tetragonal CsRbPb2Br6 (P4/mmm)
functional: DFT-HSE06
lattice constant a: 8.417 Å
lattice constant c: 5.950 Å
density: 4.382 g/cm³
mean distance to the nearest neighbour: 3.220 Å
shortest distance from Cs to its first shell of neighbours: 4.208 Å
longest distance from Cs to its first shell of neighbours: 4.223 Å

HgB2C8N8 (P-3m1)
functional: HSE06+BSE
binding energy of the lowest direct exciton: 1.963 eV
refractive index at 589 nm with excitons: 1.652